First-principles data

DFT-r2SCAN run on YIn6GaN8 (P-42m), neutral Li interstitial, 32-atom cell, from the pure elements finished: defect formation enthalpy ΔH_f = 0.04 eV
PET-OMat-S (machine-learned potential) run on calcium copper nickel arsenide (Ca3Cu2Ni2As4) (P-3m1), neutral Cu_As center (4-fold site), 33-atom supercell, elemental reference states finished: defect formation enthalpy ΔH_f = 2.34 eV
MACE-MPA-0 (machine-learned potential) run on Sn3Ge3Se5Te (P3m1), neutral Se_i center, 36-atom supercell, elemental reference states finished: defect formation enthalpy ΔH_f = 0.80 eV
DFT-PBEsol run on Sr2IrPt3Al4 intermetallic (P-4m2), neutral Ir_i center, 30-atom supercell, elemental reference states (remark: doubtful: a label or description may not fit the structure that was computed) finished: defect formation enthalpy ΔH_f = 1.98 eV
DFT-PBEsol run on Y3TaPt12 intermetallic (P4/mmm), neutral V_Y center (site 2 of 2), 32-atom supercell, elemental reference states finished: defect formation enthalpy ΔH_f = 5.60 eV
PET-OMat-S (machine-learned potential) run on palladium nickel silicide (PdNi2Si2) (P4/mbm), neutral V_Ni center, 30-atom supercell, elemental reference states finished: defect formation enthalpy ΔH_f = 1.18 eV
DFT-HSE06 run on Pt2BiTe3 (P-3m1), neutral Te vacancy, 36-atom cell, from the pure elements (remark: doubtful: it includes the strain energy of another functional's geometry) finished: defect formation enthalpy ΔH_f = 1.91 eV
DFT-r2SCAN run on calcium palladium phosphide (CaPd2P2) (P2/m), neutral V_Ca center, 30-atom supercell, elemental reference states finished: defect formation enthalpy ΔH_f = 3.16 eV
DFT-PBEsol run on potassium phosphide (K2P3) (Fddd), neutral V_P center (site 1 of 2), 40-site supercell, μ_K at the K-rich limit finished: defect formation enthalpy ΔH_f = 0.43 eV
r2SCAN+D3(BJ)-ATM run on La8SnSb3Te4 (R-3m), neutral V_Te center (site 1 of 2), 32-atom supercell, elemental reference states finished: defect formation enthalpy ΔH_f = 4.75 eV
r2SCAN+SOC run on titanium molybdenum carbide (TiMoC) (R3m), neutral V_Ti center (site 1 of 2), 24-atom supercell, elemental reference states finished: defect formation enthalpy ΔH_f = 4.06 eV
PET-OMat-S (machine-learned potential) run on Ti7Al intermetallic (Fm-3m), neutral V_Ti center (next to 2 Al and 10 Ti), 32-site supercell, μ_Ti at the Ti-rich limit finished: defect formation enthalpy ΔH_f = 2.00 eV
DFT-PBEsol run on LaSc5Rh4 intermetallic (P4/mmm), neutral V_Rh center (site 1 of 2), 40-atom supercell, elemental reference states finished: defect formation enthalpy ΔH_f = 2.53 eV
mBEEF run on Mg6Ir (Cmcm), neutral C interstitial, 42-atom cell, Ir-rich (remark: doubtful: it includes the strain energy of another functional's geometry) finished: defect formation enthalpy ΔH_f = 1.25 eV
SCAN+rVV10 run on RuNi8 intermetallic (I4/mmm), neutral Ru_Ni center (next to 11 Ni and 1 Ru), 27-site supercell, μ_Ni at the Ni-rich limit (remark: doubtful: it includes the strain energy of another functional's geometry) finished: defect formation enthalpy ΔH_f = 0.07 eV
DFT-HSE06 run on La13Zn2 intermetallic (P-1), neutral La_i center, 30-site supercell, μ_La at the La-rich limit (remark: doubtful: it includes the strain energy of another functional's geometry) finished: defect formation enthalpy ΔH_f = 1.14 eV